Simulation summary

[r²SCAN] Ta2B (tantalum boride) (I4/mcm), (101) surface, outermost layer Ta, subsurface B: electron work function = 3.6 eV
[r²SCAN] Sc-Zn compound Sc3Zn5 (I4/mmm), (114) surface, outermost layer Sc2Zn3, subsurface ScZn2: electron work function = 4.0 eV
[r2SCAN+rVV10] Sr-Ag-Bi compound SrAgBi (P6_3/mmc), (10-10) surface, outermost layer a half-occupied layer of Sr, subsurface AgBi: electron work function = 2.2 eV
[r2SCAN+rVV10] ordered Ba0.5Ca0.5Sb2 (10-2) (Pm), outermost layer a half-occupied layer of Sb, subsurface Sb and CaSb: electron work function = 4.0 eV
[r²SCAN] Tb-Pt-In compound TbPtIn (P-62m), (11-21) surface, outermost layer PtIn, subsurface Tb: electron work function = 4.1 eV
[r²SCAN] La-Pd compound LaPd5 (P6/mmm), (10-11) surface, outermost layer Pd, subsurface Pd and Pd: electron work function = 4.5 eV
[r²SCAN] hexagonal Mn5Si3 (0001) (P6_3/mcm), outermost layer 2 Mn, subsurface Mn3Si3: electron work function = 3.8 eV
[r²SCAN] V3B4 (vanadium boride) (Immm), (011) surface, outermost layer a half-occupied layer of V, subsurface V and B: electron work function = 3.8 eV
[r²SCAN] Ti2AlN (R-3m), (0001) surface, ending in Al over Ti: electron work function = 4.0 eV
[r²SCAN] Ho3FeB7 (holmium iron boride) (Cmcm), (001) surface, outermost layer B, subsurface B and HoFeB: electron work function = 4.2 eV
[r²SCAN] IrSn2 (Fm-3m), (100) surface, ending in half a plane of Ir over 2 Sn: electron work function = 4.6 eV
[r²SCAN] Y-Ni-Ga compound Y2Ni2Ga (Immm), (101) surface, outermost layer Ga, subsurface Y: electron work function = 3.6 eV
[r²SCAN] MnN (manganese nitride) (F-43m), (111) surface, outermost layer Mn, subsurface N: electron work function = 3.4 eV
[r²SCAN] Ag3Sn2Ge3P6 (I-43m), (211) surface, ending in Ag over 2 Sn, P, 2 P and Ge2P4: electron work function = 5.2 eV
[r²SCAN] ZrMoP (P-62m), (11-20) surface, ending in half a plane of Mo over Mo: electron work function = 4.1 eV
[r²SCAN] NdNi4Si (neodymium nickel silicide) (Cmmm), (110) surface, outermost layer NdNi, subsurface Ni: electron work function = 3.2 eV
[r²SCAN] BaNb5O8 (barium niobium oxide) (P4/m), (001) surface, outermost layer BaNbO4, subsurface Nb4O4: electron work function = 3.0 eV
[r²SCAN] YMgNi4 (F-43m), (111) surface, ending in half a plane of Mg over 3 Ni: electron work function = 3.7 eV
[r²SCAN] cubic Laves phase Ir2Y (110), outermost layer a half-occupied layer of Ir, subsurface YIr: electron work function = 4.2 eV
[r²SCAN] Sc-Fe-Al compound Sc2Fe3Al (P6_3/mmc), (0001) surface, outermost layer a half-occupied layer of Al, subsurface Sc: electron work function = 3.4 eV
[r²SCAN] Sr3Ta4O12 (strontium tantalum oxide) (Im-3), (110) surface, outermost layer a half-occupied layer of O, subsurface SrTa2O2, 4 O and Sr2Ta2O2: electron work function = 3.6 eV
[r²SCAN] YMg2Pd (Cmcm), (010) surface, ending in Y over 2 Mg: electron work function = 3.0 eV
[r²SCAN] Y2Ni3PdGa4 (P-4m2), (001) surface, ending in Ga over NiPd: electron work function = 4.4 eV
[r²SCAN] cubic Laves phase Ir2Sr (311), outermost layer Sr, subsurface 3 Ir: electron work function = 3.0 eV
[r²SCAN] YScAl2 (P4/mmm), (001) surface, ending in Al over Sc: electron work function = 4.0 eV
[r²SCAN] Cu7Ag (Fm-3m), (111) surface, ending in Cu3Ag over 4 Cu: electron work function = 4.7 eV
[r²SCAN] Hf2NbSi2 (hafnium niobium silicide) (P4/mbm), (110) surface, outermost layer a half-occupied layer of Si, subsurface Hf2Si2: electron work function = 4.7 eV
[r²SCAN] Sr-Pd compound Sr2Pd (Pnma), (101) surface, outermost layer Pd, subsurface Sr: electron work function = 2.5 eV
[r²SCAN] La-Y-Pt-Ga compound LaYPt2Ga2 (P-3m1), (0001) surface, outermost layer a half-occupied layer of La, subsurface PtGa: electron work function = 2.0 eV
[r2SCAN+rVV10] Sn4Te5 (tin telluride) (P-3m1), (01-11) surface, outermost layer Te, subsurface Sn, Sn, Te, Te and Te: electron work function = 4.6 eV
[r²SCAN] Sc3Ti5N8 (scandium titanium nitride) (R-3m), (10-11) surface, outermost layer a half-occupied layer of Sc2Ti2, subsurface 4 N: electron work function = 3.7 eV
[r²SCAN] Ba2Fe2N3 (barium iron nitride) (Cmce), (010) surface, outermost layer Ba, subsurface Fe: electron work function = 2.5 eV